Calculated properties

gas-phase ion-pair formation e⁻ + SiF2(NMe2) → SiF2⁻ + NMe2⁺ (rearranged) + e⁻ by PBE0-D3(BJ)//ωB97X-D3(BJ) (remark: not checked against measurements) → thermodynamic threshold energy at 0 K 7.55 eV
gas-phase ion-pair formation e⁻ + TeCl(OSiMe3) → Te(OSiMe3)⁺ + Cl⁻ + e⁻ by B2GP-PLYP-D3(BJ)//ωB97X-D3(BJ) (remark: not checked against measurements) → thermodynamic threshold energy at 0 K 6.96 eV
gas-phase dissociative electron attachment e⁻ + GeEtCl3 → GeEtCl2 + Cl⁻ by CCSD(T)//ωB97X-D3(BJ) (remark: not checked against measurements) → thermodynamic threshold energy at 0 K 0.53 eV
gas-phase dissociative electron attachment e⁻ + Pt(MeCp)HMe2 → PtHMe2⁻ + MeCp by r2SCAN-D4//ωB97X-D3(BJ) (remark: not checked against measurements) → thermodynamic threshold energy at 0 K 1.30 eV
gas-phase dissociative ionization e⁻ + S(OH)(OtBu) → S(OH) + OtBu⁺ (rearranged) + 2 e⁻ by PBE0-D3(BJ)//ωB97X-D3(BJ) (remark: not checked against measurements) → thermodynamic threshold energy at 0 K 8.59 eV
the gas-phase dissociative ionization e⁻ + AsCl2(NEt2) → AsCl2⁺ + NEt2 + 2 e⁻ by CCSD(T)//ωB97X-D3(BJ) (remark: not checked against measurements) → thermodynamic threshold energy at 0 K 11.24 eV
the gas-phase dissociative ionization e⁻ + PMe2(NEtMe) → PMe2⁺ + NEtMe + 2 e⁻ by r2SCAN-D4//ωB97X-D3(BJ) (remark: not checked against measurements) → thermodynamic threshold energy at 0 K 10.63 eV